GGA-PBE gives CuAu-ordered GaP0.5As0.5 (-2% isotropic strain within the (001) plane) a mean atomic volume of 22.1 Å³/atom.